formula & case & method & density of states within about 0.2 eV of the Fermi energy [states/eV per atom] \\
\hline
(001)-oriented B19 WIr surface & thickness t = 4.8 Å & LDA (VWN) & 0.956 \\